DFT results

PBE run on niobium(III) nitride, (10-10) surface slab, with a thickness of about 8 Å finished: computed band gap Eg = 0.00 eV